{"formula": "ordered Mg₀.₅Cd₀.₅In₂O₄", "sg": "F4̄3m", "case": "-3% [110] uniaxial strain", "xc": "SevenNet-0 (machine-learned potential)", "volume per atom [Å^3/atom]": 13.8}
{"formula": "Ba₃Cr₂SnO₉", "sg": "P6₃mc", "xc": "r²SCAN", "largest local spin magnetic moment μ_spin [μ_B]": 2.680}
{"formula": "In4ISe2S", "sg": "Cm", "xc": "LDA (VWN)", "mean density of states in a window of roughly ±0.2 eV centred on EF [states/eV per atom]": 0.475}
{"formula": "WO3", "sg": "Pm-3m", "case": "-1% biaxial strain in the (110) plane", "xc": "GGA-PBEsol", "remark": "without LO-TO splitting", "highest Γ-point phonon frequency [1/cm]": 635}
{"formula": "silicon diselenide", "sg": "Pa3̄", "observed": "SiSe2 (phase not stated): band gap = 2.4 eV", "xc": "GGA-PBE", "computed band gap [eV]": 0.00}
{"formula": "Cs₆OBr₄", "sg": "R3̄c", "case": "(101̄0) biaxial strain, ε = -1.5%", "xc": "PBE0", "computed band gap [eV]": 3.84}
{"formula": "potarite (PdHg)", "sg": "P4/mmm", "xc": "r²SCAN", "θD from the mean sound velocity [K]": 194.7}
{"formula": "molybdenum disulfide", "case": "sheet, -1.6% in-plane biaxial strain", "xc": "GGA-PBEsol", "IP [eV]": 5.89}